crystal, symmetry, theory, remark, energy of mixing from Ca4MgS5 and Ca4MgTe5 in the Immm structure [meV/atom]
Ca4MgTe4S, Immm, r2SCAN, doubtful: the cell and its end members may not have kept one structure, 33.85
Ca4MgTe2S3, Imm2, HISS, doubtful: the cell and its end members may not have kept one structure, 82.24